DFT results

formula & symmetry & system & method & result & measured \\
\hline
Ba$_{4}$Li$_{3}$AgP$_{4}$ & #44 & - & PBEsol & E$_{f}$ -0.91 eV per atom & - \\
2H delafossite AgAlO$_{2}$ & - & - & LC-ωPBE & computed energy gap 8.45 eV & AgAlO2 (β, cristobalite type): band gap = 2.95 eV \\
Rb2LiRhBr6 & P-3m1 & +1% uniaxial strain along [11-20] & r2SCAN & volume 30.5 Å^3/atom & - \\
PbGeP$_{2}$ & #122 & - & HSEsol & computed energy gap 0.23 eV & - \\
CdHgZn$_{2}$S$_{4}$ & #160 & under uniaxial strain of -1.5% in the [11-20] direction & Stillinger-Weber (force field) & energy relative to the unstrained structure 1.569 meV per atom; stress along the uniaxial loading direction (positive for tension) -1.444 GPa & - \\
FrAgCu$_{2}$Se$_{2}$ & #12 & - & r2SCAN+D3(BJ) & electron effective mass m* 0.47 m_0 & - \\
Ga$_{2}$Sc$_{2}$BN$_{5}$ & #44 & lattice fixed to that of Ga$_{2}$Al$_{2}$BN$_{5}$ & HSE06 & lowest q = 0 optical phonon frequency ν$_{opt}$ (minus sign if imaginary) -110.7 1/cm & - \\
RuPt$_{2}$Al$_{4}$ & #166 & under uniaxial strain of -2% in the [0001] direction & PBEsol & volume 14.9 Å^3/atom & - \\
NiAu$_{2}$CuSn$_{2}$ & #71 & - & PBEsol & lowest q = 0 optical phonon frequency ν$_{opt}$ (minus sign if imaginary) 53.73 1/cm & - \\
In$_{4}$Ge$_{2}$TeS & #82 & - & LDA & E$_{f}$ -0.16 eV per atom & - \\
Al$_{5}$B$_{2}$P$_{2}$As$_{5}$ & #160 & - & r2SCAN & unit-cell parameter a 3.800 Å; lattice parameter c 65.91 Å; density 3.584 g cm⁻³; mean nearest-neighbour (NN) spacing 2.279 Å & - \\
Sr$_{2}$ScO$_{3}$Cl & #129 & under uniaxial strain of +3% in the [110] direction & PBEsol & energy relative to the unstrained structure 7.094 meV per atom; stress along the uniaxial loading direction (positive for tension) 4.577 GPa & - \\